Crystal  Space group  System  Method  Remark  Change in unrelaxed cleavage energy per N atom with respect to the pristine crystal [eV]  Peak tensile stress in unrelaxed cleavage [GPa]  Relative change in peak traction with respect to the pure crystal [%]
Ir  Fm-3m  cleavage along a (111) plane decorated with N interstitials, 1 N per 4 primitive in-plane unit cells (planar density 3.91 × 10¹⁴ cm⁻²), electrically neutral cell, fracture plane between layers initially 2.22 Å apart  r2SCAN  not checked against measurements  -1.99  37.3  -12.0